At the r2SCAN+D3(BJ) level, In5NP3As [Imm2, #44] (remark: doubtful: the gap is so narrow that the bands may be inverted) shows a hole eff. mass (directional harmonic avg.) of 0.079 m_0.

At the PBEsol level, PbGe2Si5 [R3m, #160] shows a density of electronic states g(E) within roughly 0.2 eV on either side of the Fermi level of 0.132 states/eV per atom.

At the LDA level, Ti2TaNbC4 (titanium tantalum niobium carbide) [Pmm2, #25] shows a density of electronic states g(E) within roughly 0.2 eV on either side of the Fermi level of 0.300 states/eV per atom.

At the LDA level, Ag2PbGeS2Se2 [C2] shows a hole eff. mass (directional harmonic avg.) of 0.590 m_0.

According to PET-OMat-S (machine-learned potential), Rh2ZnIn [P4/mmm] (+2% biaxial strain in the (110) plane, other dimensions held) has an E_strain of 12.91 meV atom⁻¹ and a mean biaxial stress (tension positive) of 6.369 GPa.

At the r2SCAN+rVV10 level, SiSeH2 [Cm, #8] shows a lowest q = 0 optical phonon frequency ν_opt (minus sign if imaginary) of 74.01 cm-1.

According to PBEsol, Ga3AlGeAs2Se [Cm, #8] has an average electron effective mass of 0.05 m_0.

At the HSE12s+SOC level, CaZr2Pt3 intermetallic [P4/mmm, #123] shows a computed energy gap of 0.0 eV.

According to MACE-MPA-0 (machine-learned potential), NbNiCu intermetallic [I4mm, #107] has a V/N of 14 Å^3/atom.

At the PBEsol level, Al2InB2N5 [Imm2, #44] shows a lowest q = 0 optical phonon frequency ν_opt (minus sign if imaginary) of 134.4 cm-1, an ε∞ (isotropic average) of 5.700 and a direction-averaged n(0) of 2.387.

At the PBEsol level, Mo2Nb2CN3 [Pm, #6] shows a lowest q = 0 optical phonon frequency ν_opt (minus sign if imaginary) of 218.5 cm-1, a λ of 0.233 and a mean free path le of conduction electrons at 300 K of 11.93 nm.

At the PET-OMat-S (machine-learned potential) level, Co3AlNi2 intermetallic [P3m1, #156] (remark: without LO-TO splitting) shows a maximum zone-center phonon frequency (no LO-TO splitting) of 365 cm-1.

According to PBEsol, W3Mo3Rh2 intermetallic [P-4m2, #115] has an E_f of 0.1 eV per atom.

At the WC level, Sc3CoIn2 intermetallic [P4/mmm, #123] shows a magnetization M of 0.1 μ_B/atom.

According to LDA, TiTaC (titanium tantalum carbide) [R3m, #160] has a V/N of 13 Å^3/atom.

At the LDA level, K2ScCl5 (potassium scandium chloride) [P4/mmm, #123] shows a computed energy gap of 3.1 eV.

At the MACE-MPA-0 (machine-learned potential) level, Sc2AlO (scandium aluminum oxide) [P6_3/mmc, #194] shows a polycrystalline shear modulus in the Voigt-Reuss-Hill approximation of 68.43 GPa, an E_VRH of 170.0 GPa, a C11 of 192.6 GPa, a C12 of 67.88 GPa, a C13 of 71.13 GPa and a C33 of 183.4 GPa.

At the PBEsol level, AuLaPbSeTe2 [Cmcm, #63] shows a V/N of 28 Å^3/atom.

According to HSE06, GaIn4BAs6 [C222, #21] (remark: doubtful: it includes the strain energy of another functional's geometry) has an E_f of -0.2 eV per atom.

At the PBEsol level, half-Heusler TiPtGe [F-43m] (-0.8% biaxial strain in the (001) plane) (remark: without LO-TO splitting) shows a maximum zone-center phonon frequency (no LO-TO splitting) of 253 cm-1.

At the TM level, SnTeH2 [R-3m, #166] shows a density of electronic states g(E) within roughly 0.2 eV on either side of the Fermi level of 0.390 states/eV per atom.

At the r2SCAN+D3(BJ)-ATM level, ZnHg3SeS2Te [Cm, #8] shows an E_f of -0.4 eV per atom.

At the PBEsol level, SrAg5 intermetallic [P6/mmm, #191] (+1.5% isotropic strain within the (11-20) plane) (remark: without LO-TO splitting) shows a maximum zone-center phonon frequency (no LO-TO splitting) of 198 cm-1.

At the PET-OMat-S (machine-learned potential) level, BeHgZnTe3 (beryllium mercury zinc telluride) [Imm2, #44] shows an E_f of -0.3 eV per atom.

At the PBEsol0 level, Li4HCl2Br [P2/m, #10] shows a computed Eg (direct) of 5.643 eV.

According to GAM, HgBe4S5 (mercury beryllium sulfide) [I-4m2, #119] (-2% uniaxial strain parallel to [110]) has an ε∞ (isotropic average) of 5.687 and a direction-averaged n(0) of 2.385.

At the PET-OMat-S+D3(BJ) (machine-learned potential) level, Ga2In2SSe3 [Pm, #6] (-1% isotropic strain within the (001) plane) shows an E_strain of 1.501 meV atom⁻¹ and a mean biaxial stress (tension positive) of -0.952 GPa.

At the HSE06 level, K2RbBiF6 (potassium rubidium bismuth fluoride) [R3, #146] shows a computed Eg (direct) of 6.257 eV.

At the MS1 level, Ba2AuCu intermetallic [P4/mmm, #123] shows a V/N of 31 Å^3/atom.

At the vdW-DF3-opt2 level, InAl4P5 [R3m] (remark: doubtful: it includes the strain energy of another functional's geometry) shows an E_f of -0.5 eV per atom.

According to MACE-MPA-0 (machine-learned potential), MgSc2Hf [P4/mmm] has a K0 of 56 GPa.

At the BEEF-vdW level, AgCu8 intermetallic [I4/mmm, #139] (+2.4% isotropic strain within the (001) plane) shows a mean biaxial stress (tension positive) of 1.659 GPa.